{"formula": "Al4N3P", "sg": "Cm", "xc": "TASK", "harmonic mean of the directional hole effective masses [m_e]": 0.400, "median energy of optical transitions [eV]": 8.279}
{"formula": "CrCs2OBr5", "sg": "I4mm, no. 107", "xc": "HSE06", "net spin moment [μ_B/atom]": 0.11}
{"formula": "RuCr3Mo2Mn2", "sg": "Pmmm, no. 47", "case": "P = 6 GPa", "xc": "BEEF-vdW", "remark": "doubtful", "net spin moment [μ_B/atom]": 0.40}
{"formula": "zinc-blende CdS", "sg": "F-43m", "xc": "HSE03", "theoretical band gap [eV]": 1.89, "lab value": "band gap 2.5 eV (cubic, 298 K)"}
{"formula": "BeSiSb2", "sg": "Aem2, no. 39", "xc": "HSE06", "remark": "doubtful: it includes the strain energy of another functional's geometry", "configurational energy (I-42d ordering taken as zero) [meV/atom]": 29.20}
{"formula": "CuAu3Co", "sg": "C2/c, no. 15", "xc": "r²SCAN", "remark": "not the ground state; doubtful", "formation enthalpy [eV per atom]": 0.05}
{"formula": "Pt5YAs", "sg": "P4/mmm, no. 123", "xc": "PBEsol", "bulk modulus B0 [GPa]": 201}
{"formula": "Bi4SSeTe4", "sg": "R3m", "case": "+2% uniaxial strain along [11-20], other dimensions held", "xc": "LDA", "theoretical band gap [eV]": 0.16}
{"formula": "C4H8N2Se4", "sg": "C2/m, no. 12", "xc": "PBEsol+D3", "remark": "doubtful: the gap is so narrow that the bands may be crossed or inverted", "theoretical band gap [eV]": 0.09}
{"formula": "BaGe2Te3", "sg": "P-3m1, no. 164", "xc": "HSE06", "theoretical band gap [eV]": 1.34}
{"formula": "Ru2CaBSi2", "sg": "P4/mmm, no. 123", "xc": "PET-OMAD-S (machine-learned potential)", "bulk modulus B0 [GPa]": 151}
{"formula": "Ni2Ir4W5Mo", "sg": "Cm, no. 8", "case": "biaxial ε∥ = +1.2%, (001) plane", "xc": "r²SCAN", "DOS near EF (about ±0.4 eV) [states/eV per atom]": 0.729, "energy relative to the unstrained structure [meV/atom]": 4.988, "mean in-plane stress (negative in compression) [GPa]": 4.726}